Simulation summary

r²SCAN+rVV10 gives a-Bi2O3–TeO2 (28.2 mol% Bi2O3, 71.8 mol% TeO2) (remark: a learned potential made the glass) an electronic dielectric constant of 4.81 and a static dielectric constant of 27.2.
r²SCAN+rVV10 gives a-HfO2–SrO (57 mol% HfO2, 43 mol% SrO) (remark: a learned potential made the glass) an electronic dielectric constant of 3.68 and a static dielectric constant of 15.3.
r²SCAN+rVV10 predicts that a-In2O3-ZnO (molar ratio 39.9:60.1) (remark: a learned potential made the glass) has an electronic dielectric constant of 4.52 and a static dielectric constant of 14.5.
r²SCAN+rVV10 gives a-ZnO–HfO2–Ga2O3 (75.6 mol% ZnO, 20.7 mol% HfO2, 3.6 mol% Ga2O3) (remark: a learned potential made the glass) an electronic dielectric constant of 3.96 and a static dielectric constant of 14.9.
r²SCAN+rVV10 gives a-HfO2-GeO2 (molar ratio 92:8) (remark: a learned potential made the glass) an electronic dielectric constant of 4.29 and a static dielectric constant of 19.0.
r²SCAN+rVV10 gives a-HfO2–Al2O3–Ta2O5 (63 mol% HfO2, 19.9 mol% Al2O3, 17.1 mol% Ta2O5) (remark: a learned potential made the glass) an electronic dielectric constant of 4.03 and a static dielectric constant of 16.2.
r²SCAN+rVV10 predicts that amorphous As16P5Se79 (remark: a learned potential made the glass) has an electronic dielectric constant of 7.70 and a static dielectric constant of 11.8.
r²SCAN+rVV10 predicts that a-Ta2O5–La2O3 (75 mol% Ta2O5, 25 mol% La2O3) (remark: a learned potential made the glass) has an electronic dielectric constant of 4.35 and a static dielectric constant of 22.7.
r²SCAN+rVV10 predicts that a-Nb2O5–Ta2O5–TiO2–TeO2 (24.8 mol% Nb2O5, 17 mol% Ta2O5, 22.7 mol% TiO2, 35.5 mol% TeO2) (remark: a learned potential made the glass) has an electronic dielectric constant of 4.61 and a static dielectric constant of 24.9.
r²SCAN+rVV10 gives a-Ga2O3–ZnO–SnO2 (46 mol% Ga2O3, 46.7 mol% ZnO, 7.3 mol% SnO2) (remark: a learned potential made the glass) an electronic dielectric constant of 3.70 and a static dielectric constant of 11.6.
r²SCAN+rVV10 gives amorphous Ge33Se53Te14 (remark: a learned potential made the glass) an electronic dielectric constant of 7.69 and a static dielectric constant of 12.1.
r²SCAN+rVV10 gives a-SiO2–TiO2–ZrO2 (50 mol% SiO2, 25 mol% TiO2, 25 mol% ZrO2) (remark: a learned potential made the glass) an electronic dielectric constant of 3.22 and a static dielectric constant of 9.40.
r²SCAN+rVV10 gives amorphous Ga62Zn38 oxide (remark: a learned potential made the glass) an electronic dielectric constant of 3.65 and a static dielectric constant of 12.0.
r²SCAN+rVV10 predicts that a-Si0.4Al0.38B0.22O1.3N0.27 (remark: a learned potential made the glass) has an electronic dielectric constant of 2.63 and a static dielectric constant of 5.90.
r²SCAN+rVV10 gives a-SnO2-In2O3 (molar ratio 78.8:21.2) (remark: a learned potential made the glass) an electronic dielectric constant of 4.37 and a static dielectric constant of 16.3.
r²SCAN+rVV10 gives a-SiO2–Na2O (78.8 mol% SiO2, 21.2 mol% Na2O) (remark: a learned potential made the glass) an electronic dielectric constant of 2.20 and a static dielectric constant of 5.81.